Simulation summary

Within r²SCAN ΔSCF on r²SCAN+rVV10 geometries, a C atom (bonded to 3 H and C; one of 2 alike) of intact adsorbed acetylacetone (enol) on dried a-SiO2 with strained, exposed Si atoms and 1.4 free OH groups per nm² (coverage 0.69 per nm²) (remark: its lab check passed, but had no case like this; one small patch, and a learned potential made the glass; the surface is metastable, as it has a lower form; at best metastable, as a reacted form is lower) is found to have a C 1s core-level binding energy (CLBE, from the surface's pre-adsorption vacuum level, aligned to one measured peak) of 291.33 eV.